| Crystal | Case | Functional | Remark | a_iso(¹⁴N) [MHz] | Dipolar hyperfine coupling T of ¹⁴N (A∥ = A_iso + 2T) [MHz] |
|---|---|---|---|---|---|
| beta-Si3N4 | B–C defect pair (B_Si–C_Si), charge 0, spin 1/2, about C1 symmetry, nucleus: N with 3 Si at 1.75 to 1.76 Å, 2.78 Å from the atom with the most spin | r²SCAN on HSE06 geometries | in a test radical the isotropic part was over 25% off the all-electron value | 7.94 | 4.47 |